DFT results

Pt4TeSe3 [R3m]
functional: vdW-DF3-opt2
volume: 20.5 Å³/atom